DFT results

AuBaO₂ (space group P6₃/mmc), N-on-O substitution (N(O)), site fraction 1/16 / TM / energy of substitution 3.76 eV
Pb2SnSTe2 (space group P-3m1), Se substituting for S, 1 in 4 / AM05 (remark: doubtful: it includes the strain energy of another functional's geometry) / energy of substitution -0.14 eV